DFT results

Calculations on interstitial H in K2PdF4 (I4/mmm) with r2SCAN+rVV10, against HSE06's band edges yield a Hi donor level below the CBM of 1.84 eV, an acceptor ionization energy of 3.22 eV and a depth of the deepest CTL from the closest band edge of 1.84 eV.
Calculations on Hᵢ in Ba₂Bi₂O₅ (P2₁/c, monoclinic) with r2SCAN+rVV10, against HSE06's band edges yield a Hi donor level below the CBM of 0.26 eV and a depth of the deepest CTL from the closest band edge of 0.26 eV.
With r2SCAN+rVV10, against HSE06's band edges, we obtain for Hᵢ in CsAlS₂ (C2/c, monoclinic) a Hi donor level below the CBM of 2.30 eV, an acceptor ionization energy of 2.37 eV and a depth of the deepest CTL from the closest band edge of 2.30 eV.
Calculations on interstitial H in Cd2PdF6 (Cmce) with r2SCAN+rVV10, against HSE06's band edges yield a Hi donor level below the CBM of 0.65 eV, an acceptor ionization energy of 2.90 eV and a depth of the deepest CTL from the closest band edge of 0.65 eV.
Calculations on interstitial H in SrHgO2 (R-3m) with r2SCAN+rVV10, against HSE06's band edges yield a Hi donor level below the CBM of 1.72 eV.
With r2SCAN+rVV10, against HSE06's band edges, we obtain for interstitial H in CsCdBr3 (P63/mmc) a Hi donor level below the CBM of 1.58 eV, an acceptor ionization energy of 2.54 eV and a depth of the deepest CTL from the closest band edge of 1.58 eV.
With r2SCAN+rVV10, against HSE06's band edges, we obtain for Hᵢ in vacancy-ordered double perovskite cesium tellurium chloride a Hi donor level below the CBM of 1.44 eV, an acceptor ionization energy of 2.08 eV and a depth of the deepest CTL from the closest band edge of 1.44 eV.
Calculations on Hᵢ in calcium stannate (Pnma, orthorhombic) with a hydrogen-like model (on r2SCAN's band mass) yield a Hi donor level below the CBM of 0.02 eV and a depth of the deepest CTL from the closest band edge of 0.02 eV.